crystal; space group; system; lab value; theory; remark; electron band mass [m_e]
ScTaO4; Cmmm; -; -; DFT (PBEsol); doubtful; 0.82
BaSr2Ti3O9; P4/mmm; uniaxial strain ε = +1.5% along [110]; -; DFT-LDA; -; 0.53
AgBO2; P21/c; -; -; DFT (PBEsol); -; 0.53
InAlS3; Cm; -2% uniaxial strain along [010]; -; revPBE+D3(BJ); -; 0.35
NaBaZrBiO6; F-43m; +1% biaxial strain in (001), no Poisson relaxation; -; vdW-DF-C09; doubtful; 0.33
KO3Cl; Pnma; sheared by +2.25% between the [001] and [100] axes; -; DFT (PBE); doubtful; 3.53
γ-P3N5; Imm2; +2.4% biaxial strain in the (001) plane; -; PBEsol+D3(BJ); -; 0.76
YScIn2O6; R3; -; -; DFT-LDA; -; 0.33
HfGe2SiO8; Pmmm; uniaxial strain ε = +0.5% along [001]; -; DFT-LDA; -; 0.34
InAl6PAs6; Imm2; constrained to the GaAl6PAs6 lattice; -; DFT (PBE); -; 0.37
YScGaN3; I4mm; -; -; DFT (PBEsol); -; 0.26
Cd2ZnTe3; Imm2; (010) plane strained biaxially by -2%; -; DFT (PBEsol); -; 0.07
ScAlBN3; Cmcm; -; -; r2SCAN+rVV10; -; 0.67
ordered GeS0.125Se0.875; Cm; -2.25% uniaxial deformation along [010], cell otherwise fixed; -; GLLB-SC; -; 0.25
TiZrSi2O8; I-4m2; -; -; DFT-LDA; doubtful; 3.29
BaSrZr2O6; P4/mmm; -; -; LDA+U; -; 0.47
RbGaH4; I-4m2; sheared by +1.5% between the [001] and [110] axes; -; DFT-LDA; -; 0.35
Au2BiSbS4; Cc; -; -; PBE+D4; doubtful; 0.59
TiO2; Fd-3m; -; TiO2 (anatase, I41/amd): electron mass = 1 m_e (single crystal); DFT (PBEsol); -; 0.94
TiSiC2; P3m1; -; -; WC; -; 0.89
Sc2Si2O7; C2/m; constrained to the In2Si2O7 lattice; -; DFT (PBE); -; 2.23
matlockite PbFCl; -; (001) plane strained biaxially by +1.5%; -; DFT-LDA; -; 0.44
AlGa3P4; P-43m; on the lattice of AlIn3P4; -; DFT-LDA; -; 0.06
MgCdSn2O6; Pmn21; -0.75% biaxial strain in the (001) plane; -; DFT (PBEsol); -; 0.21
ZrSiC2; P63mc; -; -; DFT (r2SCAN); -; 0.48
SnO; Cmc21; pressurized to 6 GPa; -; GLLB-SC; -; 0.25
CsBMo2O8; P-3m1; -; -; DFT (PBEsol); doubtful; 3.14
elpasolite (K2NaAlF6); -; (111) plane strained biaxially by -0.75%; -; PBE+D3; -; 0.54
Zn2SSe; Cm; +3.6% shear strain between [001] and [010]; -; DFT (PBEsol); doubtful: the differences between the cells may be largely numerical noise or rounding; 0.13
Ge2Si; P3m1; -; -; DFT-LDA; doubtful: the k-points may have missed a band edge, or a crossing of bands; 0.30
ordered Na0.25Li1.75O; Cm; (010) plane strained biaxially by -0.5%; -; revTPSS; -; 0.61
ordered Si1.5Ge1.5N4; Cc; sheared by +1.8% between the [001] and [010] axes; -; r2SCAN+rVV10; -; 0.38